compound; space group; system; method; remark; result
gadolinium orthovanadate (GdVO4); I4_1/amd; H interstitial (H_i); r2SCAN+U; -; "binding energy of one added H atom -0.52 eV; volume that one added H atom takes up 3.5 Å³; change of the cell's net moment with one H atom added 1 μB"
Mg3MoO6 (magnesium molybdenum oxide); R3; -; r2SCAN+rVV10; -; energy of formation -2.69 eV per atom
SrAg2GeTe4; I222; (010) surface; RPBE; relaxed again to a b axis 12% longer than its try's; adsorption energy of H by RPBE 0.99 eV
Cu2InBTe4; I-4; -; a search for surface states (r2SCAN); may differ on a face or cut of like energy; calculated semilocal surface band gap 0.79 eV
ordered Ga0.125Al0.875N; Cm; -; hybrid DFT (HSE06); -; calculated band gap 5.24 eV
MnBe16Sn7Ge8As32; P-4; -; DFT (r2SCAN); -; energy of formation -0.22 eV per atom
Hf2Zr8ZnSb5; I422; -; DFT (r2SCAN); -; net moment 0.00 μB per atom
MgCdTe2; P3m1; -; r2SCAN+rVV10; -; volume 34.0 Å³ per atom